Simulation summary

orthorhombic Sb₂OS₂ (110) (Cmc2₁), film thickness 3.7 Å | vdW-DF-cx (remark: doubtful: it includes the strain energy of another functional's geometry) | γ_surf 0.50 J m-2
tetragonal PdTa (110) (P4/mmm), film thickness 7.9 Å | hybrid DFT (HSE06) (remark: doubtful: it includes the strain energy of another functional's geometry) | γ_surf 2.54 J m-2
tetragonal SnInRh₂ (100) (I4/mmm), film thickness 4.4 Å | DFT (PBEsol) | γ_surf 1.25 J m-2
tetragonal Ru₃Ta₂La (110) (P4/mmm), film thickness 4.4 Å | r2SCAN+SOC (remark: doubtful: it includes the strain energy of another functional's geometry) | γ_surf 1.88 J m-2
hexagonal ZnNi₃Ta₂ (101̄0) (P6₃/mmc), film thickness 4.2 Å | AM05 (remark: doubtful: it includes the strain energy of another functional's geometry) | γ_surf 3.10 J m-2
NpCl3 (P63/m), (0001) surface, 6.3 Å film | MACE-MPA-0 (machine-learned potential) | γ_surf 0.32 J m-2
monoclinic Ag₆YMg₅ (001) (P2/m), film thickness 14.2 Å | DFT (PBEsol) | γ_surf 0.96 J m-2
tetragonal PoGa₂Se₄ (100) (I4/m), film thickness 11.3 Å | hybrid DFT (HSE06) (remark: doubtful: it includes the strain energy of another functional's geometry) | γ_surf 0.22 J m-2
TiTaMo2 (Cmcm), (010) surface, 8.9 Å film | SOGGA (remark: doubtful: it includes the strain energy of another functional's geometry) | γ_surf 2.76 J m-2
hexagonal Zr₄Mg₃ (0001) (P6₃/m), film thickness 7.5 Å | r2SCAN+rVV10 | γ_surf 1.47 J m-2
monoclinic In₄S₃Se₃ (100) (C2), film thickness 14.7 Å | DFT (PBEsol) | γ_surf 0.37 J m-2
hexagonal BiGa₄In (112̄0) (P6/mmm), film thickness 4.7 Å | PBEsol+D3 (remark: doubtful: it includes the strain energy of another functional's geometry) | γ_surf 0.69 J m-2
monoclinic Zr₆C₃O₂ (110) (C2/m), film thickness 9.4 Å | DFT (LDA) (remark: doubtful: it includes the strain energy of another functional's geometry) | γ_surf 2.95 J m-2
rhombohedral AgV₃S₆ (112̄0) (R3̄), film thickness 5.5 Å | DFT (PBEsol) (remark: doubtful: the reference from which the result counts may be unsound) | γ_surf 0.46 J m-2
tetragonal PtK₂H₄ (100) (P4₂/mnm), film thickness 5.6 Å | TM (remark: doubtful: it includes the strain energy of another functional's geometry) | γ_surf 0.26 J m-2
rhombohedral CsO₃Cl (112̄0) (R3m), film thickness 12.7 Å | AM05 | γ_surf 0.14 J m-2
Co3Pt3Ni2 (Immm), (010) surface, 9.3 Å film | PET-OMat-S (machine-learned potential) | γ_surf 2.17 J m-2
CaY8 (I4/mmm), (110) surface, 22.6 Å film | DFT (r2SCAN) | γ_surf 1.08 J m-2
rhombohedral Al₂W₃Ti₃ (101̄0) (R32), film thickness 10.2 Å | r2SCAN+SOC (remark: doubtful: it includes the strain energy of another functional's geometry) | γ_surf 2.39 J m-2
Ta5WC6 (C2/m), (110) surface, 8.9 Å film | hybrid DFT (HSE06) (remark: doubtful: it includes the strain energy of another functional's geometry) | γ_surf 2.49 J m-2
orthorhombic In₃Zr₂Sc (010) (Cmmm), film thickness 13.3 Å | DFT (r2SCAN) | γ_surf 1.39 J m-2
orthorhombic Co₇Rh₃ (110) (Amm2), film thickness 3.9 Å | HISS (remark: doubtful: it includes the strain energy of another functional's geometry) | γ_surf 1.58 J m-2
tetragonal Sc₃Y₄ (100) (I4/mmm), film thickness 8.5 Å | PET-OMAD-S (machine-learned potential) | γ_surf 1.05 J m-2
monoclinic Zn₂Fr₂Te₃ (010) (C2/m), film thickness 4.5 Å | hybrid DFT (HSE06) (remark: doubtful: the cells may differ in a second way, such as a distortion that only some of them made, so their differences needn't come from the stated change) | γ_surf 0.12 J m-2